Q: What does r²SCAN give for Mo24ZnSi7 (Im-3, no. 204)?
A: The volume per atom is 14.6 A^3/atom.